When Ni substituting for Pd (10-fold site) in CaPd12 in P6/mmm (1 in 36) is calculated with r²SCAN+rVV10 (remark: doubtful: it includes the strain energy of another functional's geometry), the substitutional energy is -0.08 eV. We ran DFT-LDA on the Bi<sub>Sn</sub> defect in SrMg<sub>6</sub>Sn<sub>2</sub> in P4/mmm (1 in 8) (remark: doubtful: it includes the strain energy of another functional's geometry) and found that its substitutional energy is 0.03 eV. We ran r2SCAN meta-GGA on the Na<sub>Li</sub> defect in LiO in P4<sub>2</sub>/mnm (1 in 16) and found that its substitutional energy is 1.02 eV. When Ir substituting for Ti in cubic SrTiO3 in Pm-3m (1 in 8) is calculated with vdW-DF-cx (remark: doubtful: it includes the strain energy of another functional's geometry), the substitutional energy is 7.99 eV.